When the V_O–P_Si pair in alpha-quartz SiO2 (#154) (charge +1, atom: P with 3 O at 1.55 to 1.56 Å and 1 Si at 2.42 Å, part of the defect) is calculated with r2SCAN ΔSCF (remark: such values missed their lab check, which had only other elements), the P 2p BE shift referenced to the phosphorus-on-silicon defect with charge +1 is -1.29 eV, the initial-state contribution to the P 2p core-level shift relative to substitutional P on the Si site in charge state +1 is -0.83 eV and the final-state contribution to the P 2p core-level shift relative to P on the Si site in charge state +1 is -0.46 eV. We ran HSE06 ΔSCF on r2SCAN geometries on a P_C center in 4H-SiC (4H polytype, charge +1, on the C site with 4 Si at 1.89 Å, atom: P with 4 Si at 2.14 to 2.15 Å, part of the defect) (remark: such values missed their lab check, which had only other elements) and found that its P 2p BE shift referenced to the phosphorus-on-silicon defect with charge +1 is -3.10 eV. We ran PBEsol ΔSCF on r2SCAN geometries on the V_N–P_Si pair in beta-Si3N4 (charge +2, on the N site with 3 Si at 1.73 to 1.74 Å, atom: P with 3 N at 1.68 to 1.72 Å, part of the defect) (remark: such values missed their lab check, which had only other elements) and found that its P 2p BE shift referenced to the phosphorus-on-silicon defect with charge +1 is -0.89 eV. When the H_i–O_P pair in ZB InP (charge +2, atom: P with 4 In at 2.51 to 2.61 Å, 2.9 Å from the defect) is calculated with HSE06 ΔSCF on r2SCAN geometries (remark: such values missed their lab check, which had only other elements; one k-point can split like atoms by about 0.3 eV), the change in phosphorus 2p binding energy from its perfect-crystal value is 0.64 eV.